Pt6Cu5 [P1], Co substituting for Cu (site 4 of 5), 1 in 15
functional: DFT-PBEsol
density of states within about 0.4 eV of the Fermi level: 0.815 states/eV per atom
spin polarisation near the Fermi level: -12.66 %
net spin moment of the cell: 2.924 μB
largest spin moment on one atom: 1.937 μB

Co$_{4}$LaCaP$_{4}$ [P4/mmm]
functional: DFT-r2SCAN
density of states within about 0.4 eV of the Fermi level: 0.517 states/eV per atom
spin polarisation near the Fermi level: 15.49 %
largest spin moment on one atom: 0.755 μB

Zr2Pt2GaAl [P-6m2]
functional: optB88-vdW
density of states within about 0.4 eV of the Fermi level: 0.669 states/eV per atom

Ru$_{7}$Zr$_{4}$Ge$_{6}$ [Im$\bar{3}$m], Sb substitutional on Ge (SbGe), 1 in 12
functional: DFT-PBEsol
density of states within about 0.4 eV of the Fermi level: 0.568 states/eV per atom

Ta$_{12}$S$_{23}$Br [P31m]
functional: r2SCAN+D3(BJ)-ATM
density of states within about 0.4 eV of the Fermi level: 0.536 states/eV per atom

AlCu$_{3}$ [Pm$\bar{3}$n]
functional: DFT-PBEsol
density of states within about 0.4 eV of the Fermi level: 0.275 states/eV per atom

Sc3Si2 [P4/mbm], Ni substituting for Si, 1 in 12
functional: r2SCAN+rVV10
density of states within about 0.4 eV of the Fermi level: 0.792 states/eV per atom

La2Ni3AuAs4 [P-4m2]
functional: HISS
density of states within about 0.4 eV of the Fermi level: 0.286 states/eV per atom

TiHf$_{3}$N$_{4}$ [P4/mmm]
functional: HSE12s
density of states within about 0.4 eV of the Fermi level: 0.308 states/eV per atom

Pd3Tl2S2 [R-3m], Sn substituting for Tl (8-fold site), 1 in 8
functional: DFT-PBEsol
density of states within about 0.4 eV of the Fermi level: 0.500 states/eV per atom

GeSi$_{3}$C$_{3}$Sn [Pm], Bi substitutional on Sn (BiSn), 1 in 4
functional: vdW-DF-C09
density of states within about 0.4 eV of the Fermi level: 0.089 states/eV per atom

NbTiHf$_{2}$N$_{4}$ [I$\bar{4}$m2]
functional: DFT-PBEsol
density of states within about 0.4 eV of the Fermi level: 0.416 states/eV per atom